DFT results

| formula | space group | system | theory | remark | result |
|---|---|---|---|---|---|
| disilicon carbide | I-4m2, #119 | neutral vacancy on the Si sublattice (V_Si) (next to 2 C), 54-atom supercell, Si-rich conditions | DFT-PBEsol | doubtful | E_form -0.31 eV |
| Cs8In4SeCl19 | I4/mmm | - | SCAN0 | - | computed largest energy gap near the Fermi level 2.139 eV; computed energy separation between the highest filled and lowest empty states 2.037 eV; highest spin moment of any atom 0.543 μ_B |
| Ga5N2As2Sb | Cm | - | OFR2 | - | computed electronic band gap 0.00 eV |
| LiSrAs | Pnma, #62 | (010) facet, film thickness 4.5 Å | r2SCAN+rVV10 | - | ionisation energy 3.12 eV |
| TaNb2W4Mo | Pmmm, #47 | neutral W-on-Mo antisite (W_Mo), 32-site supercell | r2SCAN+SOC | - | DOS near E_F (about ±0.4 eV) 0.506 states/eV per atom |
| MgSc3Zn | - | slab cut parallel to the (010) plane, ~10 Å slab cut parallel to the {001} planes of the tetragonal parent structure | MVS | - | DOS near E_F (about ±0.2 eV) 1.001 states/eV per atom |
| Na2LaTcN4 | C2, #5 | - | hybrid DFT (HSE06) | - | median photon energy of the optical transitions 5.352 eV |
| cesium scandium double molybdate | P-3m1, #164 | Ta-for-Mo substitution (Ta_Mo), 1-in-6 replacement | DFT-PBEsol | - | net μ_spin per cell 1 μ_B; highest spin moment of any atom 0.370 μ_B |
| Nb4InTe4Se4 | F-43m, #216 | - | DFT (r2SCAN) | - | length of lattice vector a 11.18 Å; density 6.239 g/cm3; mean NN distance 2.615 Å; closest atom–atom distance 2.554 Å |
| Ga2TeSe4 | I4/m, #87 | - | DFT-PBEsol | - | static dielectric constant κ 18.9 |
| Ga3Al3PSb5 | Pmm2, #25 | neutral Al-on-Ga antisite (Al_Ga) (site 2 of 3), 24-atom supercell, referenced to the pure elements | DFT (r2SCAN) | - | E_form -0.26 eV |
| Ir6Zn3AlGa2 | Cmmm, #65 | - | optB88-vdW | - | DOS near E_F (about ±0.4 eV) 0.271 states/eV per atom |
| CaSbO4 | P-1, #2 | (100) facet, film thickness 15.4 Å | DFT-PBEsol | - | ionisation energy 6.63 eV |
| Ru2Ir9Co | P4/mmm, #123 | Rh-for-Co substitution (Rh_Co), 1-in-4 replacement | DFT (r2SCAN) | - | DOS near E_F (about ±0.4 eV) 0.856 states/eV per atom; spin polarization around the Fermi energy -3.21 % |
| Mg2Ru2P | P4/mbm | - | DFT-PBEsol | - | V/N 15.5 Å3/atom |
| Ga6P3As2Sb | Pmm2, #25 | neutral Sb self-interstitial (Sb_i), 24-atom supercell, referenced to the pure elements | DFT (LDA) | doubtful: it includes the strain energy of another functional's geometry | E_form 3.22 eV |
| Y2AgZn4Al3 | C222 | - | DFT (r2SCAN) | doubtful | DOS near E_F (about ±0.4 eV) 0.355 states/eV per atom |
| Ti3Co2Pd2As4 | Pm, #6 | Au-for-Pd substitution (Au_Pd) (10-fold site), 1-in-6 replacement | r2SCAN+SOC | doubtful: it includes the strain energy of another functional's geometry | energy of substitution 0.89 eV |
| Sr9In3O2 | P-3m1 | Ba substituting for Sr (12-fold site), 1 in 18 | AM05 | - | DOS near E_F (about ±0.4 eV) 0.806 states/eV per atom |
| VGeO4 | I-4, #82 | neutral vacancy on the O sublattice (v_O), 30-site supercell | DFT (r2SCAN) | - | mean outward displacement of first-shell atoms from the defect site -0.290 Å; maximum host-atom displacement Δr_max 0.520 Å |
| Ir3Se2Te4 | C2/m, #12 | (110) facet, film thickness 15.4 Å | DFT (r2SCAN) | - | DOS near E_F (about ±0.2 eV) 0.291 states/eV per atom |
| Zr3Fe2Rh | - | slab cut parallel to the (110) plane, approximately 9 Å thick, {110} in cubic notation, with cobalt replacing the outermost iron | DFT (r2SCAN) | - | computed electronic band gap 0.00 eV |
| Ti3S | Cmcm, #63 | - | DFT-PBEsol | - | DOS near E_F (about ±0.2 eV) 0.752 states/eV per atom; Voigt–Reuss–Hill shear modulus 75.74 GPa; isotropic Young's modulus in the Voigt–Reuss–Hill (VRH) scheme 195.1 GPa; Poisson's ratio from the Hill-averaged bulk and shear moduli 0.288; aggregate compressional wave velocity V_P 7.121 km/s; polycrystalline shear wave velocity 3.888 km/s |
| PdAu3Sn6 | P21/c | - | DFT (r2SCAN) | without LO-TO splitting | ω_max(Γ) 181 1/cm |
| HgP2 | P4_32_12, #96 | (001) facet, film thickness 9.8 Å | HSEsol | - | computed electronic band gap 1.85 eV |
| TaW2SnS8 | Cm, #8 | ultrathin sheet, number of layers: 2 | r2SCAN+D3(BJ) | - | mean NN distance 2.440 Å; thickness t measured between outermost atomic centres 9.280 Å; average interlayer spacing 6.113 Å |
| Rh2CoSe6 | - | slab cut parallel to the (100) plane, film thickness ~9 Å, plane indexed on the ordered lattice, S replacing the outermost Se atoms | PBEsol+DMFT | - | computed electronic band gap 0.00 eV |
| ZrRuPdGa | I-4m2 | (100) surface, 4.2 Å film | HSEsol | - | computed electronic band gap 0.00 eV |
| Hf3ZrNi6 | Cm, #8 | - | DFT-PBEsol | - | V/N 14.7 Å3/atom |
| TlCdSbCl6 | P312 | (11-20) surface, 10.2 Å film | SCAN | doubtful: it includes the strain energy of another functional's geometry | γ_surf 0.15 J m-2 |
| alpha-trisilicon tetranitride | P31c, #159 | Au-for-Si substitution (Au_Si) (site 2 of 2), 1-in-12 replacement | DFT (r2SCAN) | - | net μ_spin per cell 1 μ_B; highest spin moment of any atom 0.378 μ_B |
| Ti5Si3 | P63/mcm | Cr substituting for Ti (15-fold site), 1 in 20 | DFT-PBEsol | - | DOS near E_F (about ±0.4 eV) 0.740 states/eV per atom; spin polarization around the Fermi energy 4.37 %; highest spin moment of any atom 1.523 μ_B |